First-principles data

dissociative attachment of an electron to an isolated Si(NSi₂H₆) molecule yielding NSi₂H₆⁻ and atomic Si by PBE0-D3(BJ)//ωB97X-D3(BJ) (remark: not checked against measurements) → thermochemical threshold energy at 0 K 1.59 eV
gas-phase dipolar dissociation e⁻ + IrF₂(NH₂) → IrF₂⁻ + NH₂⁺ + e⁻ by B2GP-PLYP-D3(BJ)//ωB97X-D3(BJ) (remark: not checked against measurements) → thermochemical threshold energy at 0 K 11.11 eV
the gas-phase ion-pair formation e⁻ + CF3CF2CH3 → CF3CF2CH2⁺ (rearranged) + H⁻ + e⁻, parent molecule: 1,1,1,2,2-pentafluoropropane by B2GP-PLYP-D3(BJ)//ωB97X-D3(BJ) (remark: not checked against measurements) → thermochemical threshold energy at 0 K 12.03 eV
the gas-phase dissociative ionization e⁻ + PtOF2 → PtF2 + O⁺ + 2 e⁻ by B2GP-PLYP-D3(BJ)//ωB97X-D3(BJ) (remark: not checked against measurements) → thermochemical threshold energy at 0 K 16.10 eV
gas-phase dissociative electron attachment e⁻ + SnH3(vinyl) → SnH2(vinyl) + H⁻ by ωB97M-V//ωB97X-D3(BJ) (remark: not checked against measurements) → thermochemical threshold energy at 0 K 2.42 eV
the gas-phase ion-pair formation e⁻ + GaH(NH3) → Ga(NH3)⁺ + H⁻ + e⁻ by CCSD(T)//ωB97X-D3(BJ) (remark: not checked against measurements) → thermochemical threshold energy at 0 K 7.10 eV
gas-phase dissociative ionization e⁻ + AuMe(PF3) → AuMe⁺ + PF3 + 2 e⁻ by ωB97M-V//ωB97X-D3(BJ) (remark: not checked against measurements) → thermochemical threshold energy at 0 K 10.63 eV
formation of the SeF₄⁺/O⁻ ion pair in electron collisions with free SeOF₄ molecules by r2SCAN-D4//ωB97X-D3(BJ) (remark: not checked against measurements) → thermochemical threshold energy at 0 K 12.65 eV
gas-phase electron-impact dissociative ionization e + S₂F₂ → SF⁺ + SF + 2e, parent molecule: disulfur difluoride by r2SCAN-D4//ωB97X-D3(BJ) (remark: not checked against measurements) → thermochemical threshold energy at 0 K 13.56 eV
electron-impact fragmentation of SiF₂(NCO) gas into the positive ion SiF₂⁺ and the negative ion NCO⁻ by r2SCAN-D4//ωB97X-D3(BJ) (remark: not checked against measurements) → thermochemical threshold energy at 0 K 10.33 eV
gas-phase ion-pair formation e⁻ + Hf(OEt)2 → Hf(OEt)⁺ + OEt⁻ + e⁻ by ωB97M-V//ωB97X-D3(BJ) (remark: not checked against measurements) → thermochemical threshold energy at 0 K 9.57 eV
the gas-phase dissociative electron attachment e⁻ + BMe2(OCH2CF3) → BMe2 + OCH2CF3⁻ by B2GP-PLYP-D3(BJ)//ωB97X-D3(BJ) (remark: not checked against measurements) → thermochemical threshold energy at 0 K 3.40 eV
electron-attachment-induced fragmentation of vapor-phase SnH₃Br into SnH₃⁻ and neutral Br by ωB97M-V//ωB97X-D3(BJ) (remark: not checked against measurements) → thermochemical threshold energy at 0 K 1.47 eV
gas-phase dissociative electron attachment e⁻ + InCpMe → InMe⁻ + Cp by r2SCAN-D4//ωB97X-D3(BJ) (remark: not checked against measurements) → thermochemical threshold energy at 0 K 0.98 eV
gas-phase dissociative ionization e⁻ + c-C4F7 → C4F6⁺ (SMILES FC1(F)[C]C(F)(F)C1(F)F) (rearranged) + F + 2 e⁻, parent molecule: heptafluorocyclobutyl radical by PBE0-D3(BJ)//ωB97X-D3(BJ) (remark: not checked against measurements) → thermochemical threshold energy at 0 K 12.04 eV
dissociative electron attachment to gas-phase AsS yielding S⁻ and As by r2SCAN-D4//ωB97X-D3(BJ) (remark: not checked against measurements) → thermochemical threshold energy at 0 K 1.98 eV
gas-phase dissociative ionization e⁻ + AlH2(NMe3) → AlH(NMe3) + H⁺ + 2 e⁻ by PBE0-D3(BJ)//ωB97X-D3(BJ) (remark: not checked against measurements) → thermochemical threshold energy at 0 K 16.18 eV
I⁻ production by DEA to gas-phase CoOI with CoO as the neutral fragment by ωB97M-V//ωB97X-D3(BJ) (remark: not checked against measurements) → thermochemical threshold energy at 0 K -0.29 eV
the gas-phase dissociative ionization e⁻ + BMe2(StBu) → BMe(StBu)⁺ + CH3 + 2 e⁻ by ωB97M-V//ωB97X-D3(BJ) (remark: not checked against measurements) → thermochemical threshold energy at 0 K 10.13 eV
gas-phase electron-impact dissociative ionization Ir(CO)(NO) + e⁻ → CO⁺ + Ir(NO) + 2e⁻ by B2GP-PLYP-D3(BJ)//ωB97X-D3(BJ) (remark: not checked against measurements) → thermochemical threshold energy at 0 K 16.56 eV
dissociative ionization of gaseous ReCl₃ into ReCl₂ + Cl⁺ + 2 e⁻ by electron impact by CCSD(T)//ωB97X-D3(BJ) (remark: not checked against measurements) → thermochemical threshold energy at 0 K 16.04 eV
dissociative ionization of gaseous SnCl(NH₂) into Sn(NH₂) + Cl⁺ + 2 e⁻ by electron impact by ωB97M-V//ωB97X-D3(BJ) (remark: not checked against measurements) → thermochemical threshold energy at 0 K 17.09 eV
dissociative electron attachment to gas-phase BiH yielding H⁻ and Bi by CCSD(T)//ωB97X-D3(BJ) (remark: not checked against measurements) → thermochemical threshold energy at 0 K 1.39 eV
gas-phase DEA pathway from C₂F₃Cl to the fragment anion CF₂⁻ and its neutral counterpart CFCl, parent molecule: chlorotrifluoroethylene by ωB97M-V//ωB97X-D3(BJ) (remark: not checked against measurements) → thermochemical threshold energy at 0 K 3.28 eV